formula & system & method & remark & ¹⁷O quadrupole coupling C_Q (eQV_zz/h) [MHz] \\
\hline
low-density non-crystalline InGaZnO$_4$ (mass density 5.53 g/cm³) & O atom (bonded to 2 In and 1 Zn at 1.87 to 2.14 Å), pristine structure from quench run 5 & r2SCAN with semicore states & such values missed their lab check; a learned potential made the glass & 3.46 \\